Simulation summary

With r²SCAN, we obtain for a Ga atom (bonded to 5 O; 3.52 Å from the defect) at interstitial H (charge +1; as a hydroxyl; nearest metals Ga at 2.3 Å, In at 2.6 Å, In at 2.6 Å, Ga at 2.7 Å and Ga at 2.7 Å) in amorphous InGaO_x (In/Ga = 1/2) (remark: such values missed their lab check; a learned potential made the glass) a quadrupole interaction constant C_Q of the ⁷¹Ga nucleus of 14.0 MHz and a quadrupole asymmetry parameter η of 0.39.